free-standing HfO2 slab (parent phase: polar orthorhombic Pca21, orientation: (011), cation layers: 6), polar axis c, with 3 H2O taken up on each face and 1 × (H⁺ taken off on the positive face and H⁺ added on the negative face) per 37 Å² cell by r2SCAN+rVV10 (remark: not checked against measurements) => interlayer spacing between cation layers 1 and 2 (numbered from the positively polarized surface) 1.667 Å, interlayer spacing between cation layers 2 and 3 (numbered from the positively polarized surface) 1.832 Å, interlayer spacing between cation layers 3 and 4 (numbered from the positively polarized surface) 1.757 Å, interlayer spacing between cation layers 4 and 5 (numbered from the positively polarized surface) 1.806 Å, interlayer spacing between cation layers 5 and 6 (numbered from the positively polarized surface) 1.698 Å